First-principles data

Within PBEsol, CdAuAgSiS4 (#82) is found to have a volume of 21.4 Å3/atom. Within r2SCAN, MgBi2O4 (C2/m) (on the lattice of CdBi2O4) is found to have a computed band gap of 1.95 eV.